{"compound": "tetragonal Zr2VGa2", "space_group": "No. 127", "method": "DFT (r2SCAN)", "electrons per atom (filled shells, Zr 4d)": 3.1, "band centre from the Fermi level (filled shells, Zr 4d) [eV]": -1.91, "electrons per atom (filled shells, V 3d)": 3.7, "band centre from the Fermi level (filled shells, V 3d) [eV]": -1.57, "electrons per atom (filled shells, Ga 4s)": 1.1, "band centre from the Fermi level (filled shells, Ga 4s) [eV]": -6.87}
{"compound": "monoclinic ZnTiAs2O6", "space_group": "No. 6", "method": "DFT (r2SCAN)", "nearest neighbours (As–O) [Å]": 1.76, "nearest neighbours (Ti–O) [Å]": 1.85, "nearest neighbours (Zn–O) [Å]": 1.94}
{"compound": "trigonal Cu3P", "space_group": "No. 164", "method": "DFT (r2SCAN)", "remark": "elastically unstable", "density [g/cm³]": 7.39, "expt.": "Cu3P (P63cm): density 7.147 g/cm³"}
{"compound": "monoclinic Sr2YPuO6", "space_group": "No. 14", "method": "DFT (r2SCAN)", "nearest neighbours (Pu–O) [Å]": 2.14, "nearest neighbours (Y–O) [Å]": 2.25, "nearest neighbours (Sr–O) [Å]": 2.50}
{"compound": "La8As4PSe3", "space_group": "R-3m", "method": "r2SCAN+rVV10", "shear modulus [GPa]": 43.5, "Young's modulus [GPa]": 109, "Poisson ratio": 0.26, "density [g/cm³]": 6.08, "hydrostatic bulk modulus [GPa]": 74.6, "universal anisotropy index": 1.2}
{"compound": "orthorhombic CoPd6Zn5", "space_group": "No. 71", "method": "DFT (r2SCAN)", "formation energy [eV/atom]": -0.49}
{"compound": "C8H6N4O2", "space_group": "P21/c", "method": "r2SCAN+rVV10", "volume [Å³/atom]": 9.4}
{"compound": "orthorhombic CaLaZn3", "space_group": "No. 63", "method": "DFT (r2SCAN)", "plasma frequency [eV]": 3.02, "rms Fermi velocity [×10⁵ m/s]": 3.15, "resistivity times mean free path [×10⁻¹⁶ Ω m²]": 18.8, "lowest plasma frequency [eV]": 2.12, "highest plasma frequency [eV]": 3.88, "resistivity times mean free path along best axis [×10⁻¹⁶ Ω m²]": 11.6}